We ran r2SCAN on lithium disilicate (Ccc2, no. 37) and found that its electron effective mass along the c axis is 0.54 m_0, its effective mass of electrons along the crystallographic a axis is 0.57 m_0 and its electron effective mass along [010] is 0.58 m_0.
We ran r²SCAN+U on Pb2Mn2CrO9 (P-1) and found that its electron effective mass along an axis tilted 26 degrees from [1−10] is 2.0 m_0, its electron effective mass along an axis tilted 19 degrees from [110] is 4.2 m_0 and its electron effective mass along an axis tilted 14 degrees from [011] is 5.0 m_0.
When the Rb-Na-Ga-Bi compound Rb2NaGaBi2 (Ibam, no. 72) is calculated with r²SCAN+rVV10, the electron effective mass along the c axis is 0.095 m_0, the effective mass of electrons along the crystallographic a axis is 0.098 m_0 and the electron effective mass along [010] is 0.13 m_0.
When wurtzite GeSi (P63mc) is calculated with r2SCAN, the ab-plane effective electron mass is 0.23 m_0 and the electron effective mass along the c axis is 0.44 m_0.
When CuCrSbO6 (P42nm, no. 102) is calculated with r²SCAN+U, the ab-plane effective electron mass is 1.3 m_0 and the electron effective mass along the c axis is 2.9 m_0.
When the rubidium zinc bromide RbZnBr3 (Cmc21, no. 36) is calculated with r²SCAN+rVV10, the effective mass of electrons along the crystallographic a axis is 0.29 m_0, the electron effective mass along [010] is 0.37 m_0 and the electron effective mass along the c axis is 0.43 m_0.
We ran r2SCAN on lithium hexafluoroplatinate(IV) (P42/mnm, no. 136) and found that its ab-plane effective electron mass is 1.7 m_0.
We ran r²SCAN+U on cerium arsenate (I41/amd, no. 141) and found that its ab-plane effective electron mass is 19 m_0 and its electron effective mass along the c axis is 5.0 m_0.
When Pb2FeO2BrCl (Cm, no. 8) is calculated with r²SCAN+U+rVV10, the electron m* at 6° relative to the a axis is 0.27 m_0, the electron effective mass along [010] is 0.47 m_0 and the me* (6° from c*) is 0.87 m_0.
We ran r2SCAN on CsSrH2F (P4/mmm) and found that its ab-plane effective electron mass is 0.46 m_0 and its electron effective mass along the c axis is 0.50 m_0.
We ran r2SCAN on TlSn2(PO4)3 (R-3c, no. 167) and found that its ab-plane effective electron mass is 0.57 m_0 and its electron effective mass along the c axis is 0.54 m_0.
When B3N3Cl6 (R3, no. 146) is calculated with r²SCAN+rVV10, the ab-plane effective electron mass is 0.63 m_0 and the electron effective mass along the c axis is 40 m_0.